- amorphous InGaZnO4 (a-InGaZnO4), Zn atom (neighbours O at 2.02 and 2.09 Å; H at 1.63 and 1.70 Å; nearest metal Ga at 3.08 Å; 1.54 Å from the defect) at an O vacancy holding two H (charge 0; as two H on metals; the missing O was bonded to 1 Ga and 2 Zn; nearest metals Zn at 1.5 Å, Zn at 2.7 Å, Zn at 2.8 Å, Zn at 3.5 Å and Ga at 3.5 Å): r²SCAN (remark: not checked against measurements; a learned potential made the glass; the structure isn't a minimum in HSE06; includes a lasting rearrangement of the glass; with the core hole its sign may differ) initial-state chemical shift of the Zn 1s binding energy from its mean in the defect-free film 0.97 eV, initial-state ΔBE(Zn 1s) vs. the same atom without the defect 0.86 eV